{"formula": "hexagonal GaN", "case": "calcium–manganese defect pair (Ca_Ga–Mn_Ga), charge -1, spin 2, about Cs symmetry, nucleus: Ga with 4 N at 1.91 to 1.97 Å, 3.22 Å from the atom with the most spin, mean of 2 alike", "xc": "HSE06", "remark": "the sign means little, as η is near 1", "⁶⁹Ga quadrupolar coupling constant CQ [MHz]": 9.98, "asymmetry parameter of the electric-field-gradient (EFG) tensor": 0.94}
{"formula": "beta-Ga2O3", "sg": "C2/m, #12", "case": "manganese substituting for gallium (Mn_Ga), charge -1, spin 5/2, on the Ga site with 6 O at a mean 2.00 Å, about Cs symmetry, nucleus: Ga with 4 O at 1.80 to 1.87 Å, 3.37 Å from the atom with the most spin, mean of 2 alike", "xc": "HSE06", "⁶⁹Ga quadrupolar coupling constant CQ [MHz]": 20.8, "asymmetry parameter of the electric-field-gradient (EFG) tensor": 0.18, "site spin magnetisation (Voronoi-cell integration) [electrons]": 0.005, "s contribution to the site's PAW-sphere spin magnetisation [electrons]": 0.002, "p-orbital spin population in the atom's PAW sphere [electrons]": 0.002, "d contribution to the site's PAW-sphere spin magnetisation [electrons]": 0.001}
{"formula": "corundum (Al2O3)", "case": "chlorine–gallium defect pair (Cl_O–Ga_Al), charge +2, spin 1/2, about C1 symmetry, nucleus: Ga with 4 O at 1.80 to 2.11 Å and 1 Cl at 2.33 Å, part of the defect, 2.63 Å from the atom with the most spin", "xc": "DD-PBE0 on HSE06 geometries", "⁶⁹Ga quadrupolar coupling constant CQ [MHz]": 47.8, "site spin magnetisation (Voronoi-cell integration) [electrons]": 0.000}